1. CaTiO3 (R3c): DFT (r2SCAN) shear modulus of elasticity 79 GPa, elastic modulus (E) 201 GPa; vs observed: CaTiO3 (perovskite, Pnma): shear modulus = 104 GPa (isotropic aggregate value)
2. MnCo₂N₃ (No. 119): DFT (r2SCAN) volume per atom 10 A^3/atom
3. Al₄IrRh₅CsTe₂ (No. 47): DFT (r2SCAN) volume per atom 19 A^3/atom
4. OsRe₃ZrY (No. 160), (101̄7) face: DFT (r2SCAN) surface energy σ 2.6 J/m²
5. Cd₃Bi₂OF₁₀ (No. 6): DD-r2SCANH with spin-orbit coupling difference between the lowest direct and fundamental band gaps (E_dir − E_g) in DD-r2SCANH 0.12 eV
6. OsC₂O₂I₂ (No. 61): r2SCAN+rVV10 volume per atom 24 A^3/atom
7. Bi₂InHf₄N₂ (No. 194): DFT (r2SCAN) crystal density 12.08 g cm⁻³, decomposition energy (negative if stable) 35 meV/atom, E_coh 5.62 eV/atom, total density of states (TDOS) at E_F 0.34 per eV per atom
8. SrB5C2N2H3 (Cmc21): DFT (r2SCAN) volume per atom 9 A^3/atom
9. HfLa₂SrRb₄O₈ (No. 64): hybrid DFT (HSE06) theoretical band gap E_g 4.7 eV
10. CaTh₄As₆O₂₄ (No. 1): hybrid DFT (HSE06) theoretical band gap E_g 6.1 eV
11. InRe3N6 (R32): DFT (r2SCAN) net magnetization 0.0 μ_B/atom
12. SnInTi₂C (No. 160): DFT (r2SCAN) shear modulus of elasticity 74.1 GPa, elastic modulus (E) 183 GPa